1. Mo<sub>2</sub>Ba<sub>4</sub>S<sub>5</sub>O<sub>3</sub> (space group C2/m): GGA-PBEsol energy of formation -1.88 eV/atom
2. Sn<sub>2</sub>Li<sub>4</sub>SO<sub>5</sub> (space group Cm): MACE-MPA-0+D3(BJ) (machine-learned potential) energy of formation -1.78 eV/atom
3. Sc<sub>4</sub>Te<sub>5</sub>Se (space group C2): GGA-PBEsol energy of formation -1.25 eV/atom
4. Pt2BiSbAs2 (space group P21): HSE06 (remark: doubtful: it includes the strain energy of another functional's geometry) energy of formation -0.54 eV/atom
5. Al<sub>4</sub>SeS<sub>3</sub>Cl<sub>4</sub> (space group P3m1): r²SCAN+D3(BJ) energy of formation -1.49 eV/atom
6. Hf4ZnAlN2 (space group P-6m2): AM05 (remark: doubtful: it includes the strain energy of another functional's geometry) energy of formation -1.16 eV/atom
7. Ti<sub>2</sub>Ge (space group I4/mmm): HSE06 (remark: doubtful: it includes the strain energy of another functional's geometry) energy of formation -0.62 eV/atom
8. PdCo<sub>4</sub>Hf<sub>5</sub> (space group P4/mmm): r²SCAN+rVV10 (remark: doubtful: it includes the strain energy of another functional's geometry) energy of formation -0.45 eV/atom
9. C11b MoGe<sub>2</sub>: SevenNet-l3i5 (machine-learned potential) energy of formation -0.17 eV/atom
10. Pt3S2Te2Se2, sheet: LDA (remark: doubtful: it includes the strain energy of another functional's geometry) energy of formation -0.33 eV/atom
11. ZnCo<sub>2</sub>Sc<sub>2</sub> (space group Immm): vdW-DF2 (remark: doubtful: it includes the strain energy of another functional's geometry) energy of formation -0.40 eV/atom
12. Ga<sub>2</sub>Ir<sub>4</sub>ScMg (space group P4/mmm): r²SCAN+SOC energy of formation -0.68 eV/atom
13. AuCsSe<sub>3</sub> (space group C2/c): HSE06 energy of formation -0.55 eV/atom
14. NaSO<sub>2</sub>Br (space group P2<sub>1</sub>/m): GGA-PBEsol energy of formation -1.34 eV/atom
15. NiSe (space group R-3m), sheet, 1 layer thick: r²SCAN+D3(BJ) energy of formation -0.19 eV/atom
16. Ni<sub>5</sub>Co<sub>2</sub>Fe<sub>5</sub> (space group C2/m): PET-OMat-S (machine-learned potential) energy of formation -0.02 eV/atom
17. CuMg<sub>4</sub>Se<sub>5</sub> (space group Immm): PET-MAD-S 1.6 (machine-learned potential) energy of formation -1.13 eV/atom
18. Cu<sub>2</sub>Ag<sub>5</sub> (space group R-3m): PET-OMat-S (machine-learned potential) energy of formation 0.07 eV/atom
19. Sn<sub>3</sub>In<sub>3</sub>Ir<sub>4</sub> (space group P2/m): PET-OMat-S (machine-learned potential) energy of formation -0.17 eV/atom
20. ZnSiO<sub>3</sub> (space group R3c): GGA-PBEsol energy of formation -2.18 eV/atom; vs measured: ZnSiO3 (phase not stated): formation enthalpy = -1262 kJ/mol
21. Al<sub>7</sub>Ni<sub>2</sub>Ru<sub>5</sub> (space group P4/mmm): HSE06 energy of formation -0.84 eV/atom
22. Ag<sub>4</sub>PdLiPt<sub>10</sub> (space group Cmmm): r²SCAN energy of formation -0.12 eV/atom
23. Pt<sub>3</sub>Nb (space group I4/mmm): HSE06 energy of formation -0.81 eV/atom
24. Cd<sub>4</sub>Mg<sub>2</sub>S<sub>4</sub>TeSe (space group Cm): LDA (remark: doubtful: it includes the strain energy of another functional's geometry) energy of formation -0.85 eV/atom